Computed values

We ran GW (G₀W₀@PBE) on rhombohedral perovskite potassium niobate (at 4 gigapascals) and found that its calculated energy gap is 3.17 eV.

When 4H-SiC (P63mc) (-4.5% biaxial strain in the (0001) plane, other dimensions held) is calculated with HSE06@PBE, the calculated energy gap is 2.81 eV. In the lab, unstrained SiC (4H, P63mc) shows a band gap of 3.3 eV.

When a sheet of TaSnS2Se2 (-1.6% biaxial strain in its plane) is calculated with revPBE, the calculated energy gap is 0.00 eV.

When CdZn₂S₃ (Imm2) (+1% (100) biaxial strain, out-of-plane dimension fixed) is calculated with PBEsol, the calculated energy gap is 1.35 eV.

When NaAu3S2 (C2/m) (at 1.5 GPa) is calculated with HSE06@PBE, the calculated energy gap is 1.69 eV.

We ran LDA (VWN) on a nanosheet of ZrSSe (using the MoSSe cell parameters) and found that its calculated energy gap is 0.00 eV.

We ran WC on Ti2NbAl5 (Pmm2) (-3% biaxial strain in the (100) plane, other dimensions held) and found that its calculated energy gap is 0.00 eV.

When YAlN₂ (R-3m) (using the ScAlN₂ cell parameters) is calculated with HSE06, the calculated energy gap is 1.25 eV.

We ran WC on Cu6PbO5 (I4mm) and found that its calculated energy gap is 0.00 eV.

We ran HSE06@PBE on AgGaSeTe (Cc) ((001) biaxial strain, ε = +1.2%) and found that its calculated energy gap is 1.12 eV.

We ran vdW-DF-C09 on Li₆NbAsO₈ (P2) and found that its calculated energy gap is 2.84 eV.

We ran PBEsol on RbScH₄ (I-4m2) and found that its calculated energy gap is 0.49 eV.

When Y₂Sc₅GaN₈ (C222) is calculated with SCAN, the calculated energy gap is 0.74 eV.

When Zr2As3PS12 (Pm) is calculated with BLYP, the calculated energy gap is 0.66 eV.

When Ga₈Se₇S (P3m1) (at 1.5 gigapascals) is calculated with PBE0@PBE, the calculated energy gap is 2.16 eV.

When Ti2NbN3 (I4/mmm) (+2.25% biaxial strain in the (001) plane) is calculated with r²SCAN, the calculated energy gap is 0.00 eV.

When WMo₃Se₈ (P-6m2) (uniaxially strained by +1% along [1-100]) is calculated with PBE+D3(BJ), the calculated energy gap is 0.74 eV.

We ran r²SCAN on C3Hf3N8 (Imm2) and found that its calculated energy gap is 0.00 eV.

When GeSb₂Se₂Te₂ (R-3m) is calculated with r²SCAN, the calculated energy gap is 0.00 eV.

When wurtzite beryllium oxide (P6₃mc) ((0001) biaxial strain, ε = +3.6%) is calculated with GW (G₀W₀@PBE), the calculated energy gap is 9.35 eV. When unstrained BeO (P63mc) is measured, the band gap is 10.6 eV.

We ran HSE06 on ScZn2Se3F (P-6m2) (at 8 GPa) and found that its calculated energy gap is 1.95 eV.

We ran rSCAN on TiSi₃C₄ (P-4m2) (uniaxially strained by -1.2% along [001]) and found that its calculated energy gap is 1.36 eV.

We ran LDA on YMoSe₃ (P3m1) (uniaxial [11-20] strain of +1.5%, laterally clamped) and found that its calculated energy gap is 0.00 eV.

When YScAl₂O₆ (P-3m1) is calculated with LDA, the calculated energy gap is 3.74 eV.

We ran HSE06@PBE on PbSiCl₆ (P312) (shear strain of +0.75% between the [11-20] and [0001] directions) and found that its calculated energy gap is 4.50 eV.

When Ti₄PdPt₃Si₄ (P-43m) is calculated with GLLB-SC, the calculated energy gap is 1.45 eV.

We ran optB88-vdW on Mo₂Ta₂S₇Se (P3m1) (using the Mo₂V₂S₇Se cell parameters) and found that its calculated energy gap is 0.00 eV.

We ran HSE06 on scandium aluminate (P6₃/mmc) and found that its calculated energy gap is 5.94 eV.

We ran GW (G₀W₀@LDA) on ZnO (F-43m) and found that its calculated energy gap is 2.22 eV. When it is measured, the band gap is 3.27 eV (zinc blende).

We ran PBEsol+D3(BJ) on GaB₅N₃P₃ (Amm2) (at 1.5 gigapascals) and found that its calculated energy gap is 0.00 eV.

When In₆Ga₂Te₇S (Amm2) is calculated with HSE06, the calculated energy gap is 0.37 eV.

We ran PBE on BiPb₂TaO₆ (Fm-3m) and found that its calculated energy gap is 0.73 eV.